Computed values

Zr-Pt-Zn compound Zr4PtZn (C2/m, monoclinic), (100) facet, 10.7 Å thick film | DFT (PBE) | near-Fermi-level density of states (DOS, window half-width ≈ 0.2 eV) 1.126 states/eV per atom
hexagonal Pd2Si, (10-10) facet, 5.6 Å thick film | DFT (r2SCAN) (remark: doubtful) | near-Fermi-level density of states (DOS, window half-width ≈ 0.2 eV) 0.296 states/eV per atom
Cs2GeCS (P-6m2, hexagonal), (11-20) facet, 7.1 Å thick film | DFT (PBE) (remark: doubtful: the cells may differ in a second way, such as a distortion that only some of them made, so their differences needn't come from the stated change) | near-Fermi-level density of states (DOS, window half-width ≈ 0.2 eV) 0.853 states/eV per atom
Ta-W compound Ta2W (Fmmm, orthorhombic), (100) facet, 8.1 Å thick film | DFT (LDA) | near-Fermi-level density of states (DOS, window half-width ≈ 0.2 eV) 0.956 states/eV per atom
Ta2CSe (Imm2, orthorhombic), (010) facet, 8.1 Å thick film | DFT (r2SCAN) | near-Fermi-level density of states (DOS, window half-width ≈ 0.2 eV) 0.521 states/eV per atom
Ta3Nb2 (C2/m), (001) surface, 5.1 Å film | DFT (PBEsol) | near-Fermi-level density of states (DOS, window half-width ≈ 0.2 eV) 1.074 states/eV per atom
TiNbGe4 (titanium niobium germanide) (F222, orthorhombic), (110) facet, 4.3 Å thick film | DFT (PBEsol) | near-Fermi-level density of states (DOS, window half-width ≈ 0.2 eV) 0.486 states/eV per atom
Pt-Cu compound PtCu2 (I4/mmm, tetragonal) | DFT (LDA) | near-Fermi-level density of states (DOS, window half-width ≈ 0.2 eV) 0.369 states/eV per atom | mean Fermi velocity ⟨vF⟩ 7.978 10⁵ m/s
rock-salt ZrN (Fm-3m), (001) surface, 15.9 Å film | DFT (r2SCAN) | near-Fermi-level density of states (DOS, window half-width ≈ 0.2 eV) 0.316 states/eV per atom
D022 NbGa3, (100) facet, 9.4 Å thick film | DFT (PBEsol) | near-Fermi-level density of states (DOS, window half-width ≈ 0.2 eV) 0.470 states/eV per atom
1T-TiSe2, two-dimensional structure, 2 layers thick | PBE+rVV10L | near-Fermi-level density of states (DOS, window half-width ≈ 0.2 eV) 0.287 states/eV per atom
Sr-Hg compound SrHg (Pm-3m, cubic), (110) facet, 5.7 Å thick film | DFT (PBE) | near-Fermi-level density of states (DOS, window half-width ≈ 0.2 eV) 0.773 states/eV per atom